With HSE06 ΔSCF on r²SCAN+rVV10 geometries, we obtain for a C atom (in C8H12Ir; bonded to 2 H and 2 C; one of 4 alike) of the adsorbed product of the step O-H* + Ir(EtCp)(cod) → O-Ir(cod)* + EtCpH (cod = 1,5-cyclooctadiene) on SiO2(101) (α-cristobalite, single SiOH: 4.9 nm⁻²) (coverage 0.61 per nm²) (remark: its lab check passed, but had no case like this; the product may have lower forms) a C 1s binding energy (referenced to the vacuum level of the adsorbate-free surface, calibrated to one measured line) of 290.24 eV.